{"compound": "tetragonal SnO₂(101) on top of orthorhombic BaSiO₃(001)", "method": "r2SCAN+rVV10 with HSE06 band edges", "valence-band edge of SnO₂ above that of BaSiO₃ [eV]": 0.774, "conduction-band edge of SnO₂ above that of BaSiO₃ [eV]": -2.83}
{"compound": "MoAl", "space_group": "P-3m1", "method": "a learned potential, on a structure that the potential relaxed and DFT didn't", "MLIP-relaxed volume (no DFT relaxation) [Å3/atom]": 15.07, "formation energy from a machine-learning potential on its own relaxed structure without DFT relaxation [eV atom⁻¹]": -0.002, "MLIP energy above competing phases (MLIP-relaxed structure, no DFT relaxation) [meV atom⁻¹]": 283}
{"compound": "Ta₃WNiSi", "space_group": "Cmm2", "method": "DFT-PBEsol", "average volume per atom [Å3/atom]": 15.2}
{"compound": "wurtzite cadmium sulphide", "space_group": "P6₃mc", "lab value": "density 4.82 g/cm³ (greenockite, hexagonal), cohesive energy 538 kJ/mol (heats of formation)", "method": "r2SCAN+rVV10", "D_calc [g/cc]": 4.79, "formation energy with respect to competing phases [meV atom⁻¹]": -395, "cohesive energy of the solid [eV atom⁻¹]": 2.99}
{"compound": "cubic Cs(110)/orthorhombic YGe₃(010) junction, fit 2", "method": "r2SCAN+rVV10", "interface separation energy [J/m2]": 0.901, "shortest interfacial contact distance [Å]": 3.36, "Φ(Cs) − Φ(YGe₃) [eV]": -2.54}
{"compound": "ZnTe/MgSe on Zn0.25Cd0.75Se(001)", "method": "HSE06+SOC", "conduction-band edge of MgSe above that of ZnTe [eV]": -0.356, "valence-band edge of ZnTe above that of MgSe [eV]": 1.81, "computed band gap Eg of ZnTe [eV]": 2.01, "computed band gap Eg of MgSe [eV]": 3.47}
{"compound": "PbGe₇O₁₆", "space_group": "Cmmm", "system": "carriers: electrons", "method": "HSE06 with spin-orbit coupling where it matters", "conduction-band effective mass [m₀]": 0.27}
{"compound": "cubic Ti₃AlN(110)/cubic BaSnO₃(110) junction, fit 2", "method": "r2SCAN+rVV10", "remark": "this method failed a lab check: work of separation", "interface separation energy [J/m2]": 4.98}
{"compound": "monolayer arsenene on 1T-TaSe2", "method": "r2SCAN+rVV10 with HSE06 band edges", "remark": "this method failed a lab check: a barrier's change between two contacts, against spectra", "n-SBH [eV]": 1.25, "p-SBH [eV]": 0.852}
{"compound": "theta-tantalum nitride", "lab value": "TaN (hexagonal): formation enthalpy -251 kJ/mol, or -1.3 eV/atom (298 K)", "method": "DFT (r2SCAN)", "ΔEf [eV atom⁻¹]": -1.34}
{"compound": "hexagonal Ti(10-11)/cubic SrTiO₃(100) junction", "method": "r2SCAN+rVV10", "shortest interfacial contact distance [Å]": 1.99, "interface dipole barrier [eV]": 0.129}
{"compound": "Fm-3m Ca(111) on Pbcn W2C(010), fit 2", "method": "r2SCAN+rVV10", "interface separation energy [J/m2]": 3.10, "shortest interfacial contact distance [Å]": 2.45}
{"compound": "MgHf₃N", "space_group": "Pm-3m", "method": "DFT (r2SCAN)", "total magnetic moment per atom [μ_B/atom]": 0.00}
{"compound": "monoclinic CuAl(11-2)/cubic CaO(100) interface", "method": "r2SCAN+rVV10 with HSE06 band edges", "remark": "this method failed a lab check: a barrier's change between two metals on one substrate", "n-SBH [eV]": 2.02, "p-SBH [eV]": 3.29}
{"compound": "cubic ScN(100)/cubic Gd₂Ti₂O₇(100) junction", "method": "r2SCAN+rVV10", "interface separation energy [J/m2]": 0.753, "shortest interfacial contact distance [Å]": 1.98, "interface dipole barrier [eV]": -0.327}
{"compound": "tetragonal HfSiS(001)/tetragonal ZnGa₂S₄(100) junction", "method": "r2SCAN+rVV10", "remark": "this method failed a lab check: work of separation", "interface separation energy [J/m2]": 0.181}
{"compound": "cubic Al(110)/orthorhombic BaSi₂O₅(100) interface", "method": "r2SCAN+rVV10 with HSE06 band edges", "remark": "this method failed a lab check: a barrier's change between two metals on one substrate", "n-SBH [eV]": 1.01, "p-SBH [eV]": 5.68}
{"compound": "trigonal AlPO₄(10-10)/trigonal GeO₂(10-10) junction", "method": "r2SCAN+rVV10", "shortest interfacial contact distance [Å]": 1.69}
{"compound": "orthorhombic Zr₃AlN(010)/cubic RuSi(110) interface", "method": "r2SCAN+rVV10 with HSE06 band edges", "remark": "this method failed a lab check: a barrier's change between two metals on one substrate", "n-SBH [eV]": 0.439, "p-SBH [eV]": 0.257}
{"compound": "Fm-3m Au(111) on F-43m ZnSe(111)A, fit 3", "method": "r2SCAN+rVV10", "shortest interfacial contact distance [Å]": 2.57, "interface dipole barrier [eV]": -0.213}
{"compound": "tetragonal GeO₂(110)/orthorhombic AlInN₂(010) [wurtzite (10-10)] junction", "method": "r2SCAN+rVV10", "interface separation energy [J/m2]": 0.677, "shortest interfacial contact distance [Å]": 2.20, "interface dipole barrier [eV]": 0.303}
{"compound": "orthorhombic ZrO₂(100)/orthorhombic Si₂N₂O(110) junction, fit 2", "method": "r2SCAN+rVV10", "interface separation energy [J/m2]": 2.68, "shortest interfacial contact distance [Å]": 1.66, "interface dipole barrier [eV]": -0.575}
{"compound": "hexagonal ThIr₅(0001)/cubic Si(100) junction", "method": "r2SCAN+rVV10", "remark": "this method failed a lab check: work of separation", "interface separation energy [J/m2]": 5.04}
{"compound": "P-3m1 ZrTe2(0001) on P42/mnm SnO2(110)", "method": "r2SCAN+rVV10", "remark": "this method failed a lab check: work of separation", "interface separation energy [J/m2]": 0.407}
{"compound": "Mn₃Co₄Al", "space_group": "Im-3m", "method": "DFT (r2SCAN)", "average volume per atom [Å3/atom]": 11.4}
{"compound": "hexagonal Si₃N₄(11-20)/cubic ZnTe(110) junction", "method": "r2SCAN+rVV10", "interface separation energy [J/m2]": 1.17, "shortest interfacial contact distance [Å]": 1.94, "interface dipole barrier [eV]": 1.89}
{"compound": "orthorhombic Si₂CN₄(100) on top of tetragonal CuInSe₂(110)", "method": "r2SCAN+rVV10 with HSE06 band edges", "valence-band edge of Si₂CN₄ above that of CuInSe₂ [eV]": -1.40, "conduction-band edge of Si₂CN₄ above that of CuInSe₂ [eV]": 3.62}
{"compound": "tetragonal Ti₅Si₄(001)/monoclinic HfO₂(11-1) interface", "method": "r2SCAN+rVV10 with HSE06 band edges", "remark": "this method failed a lab check: a barrier's change between two metals on one substrate", "n-SBH [eV]": 1.41, "p-SBH [eV]": 4.25}
{"compound": "TiSi₂(001) (Fddd)/cubic BaSnO₃(110) junction, fit 2", "method": "r2SCAN+rVV10", "shortest interfacial contact distance [Å]": 1.68, "interface dipole barrier [eV]": -0.973}
{"compound": "hexagonal Hf₅Ge₃(0001)/hexagonal AlN(10-10) junction", "method": "r2SCAN+rVV10", "remark": "this method failed a lab check: work of separation", "interface separation energy [J/m2]": 2.52}
{"compound": "NiCuAl₃", "space_group": "P3m1", "system": "partner: Al(111)", "method": "r2SCAN+rVV10", "Wad on Al(111) (r²SCAN+rVV10) [J/m2]": 2.34, "Wad/W_coh with Al(111) (r²SCAN+rVV10)": 1.07}
{"compound": "rhombohedral Zr₃O(10-11)/cubic ZnS(110) interface", "method": "r2SCAN+rVV10 with HSE06 band edges", "remark": "this method failed a lab check: a barrier's change between two metals on one substrate", "n-SBH [eV]": 1.20, "p-SBH [eV]": 2.20}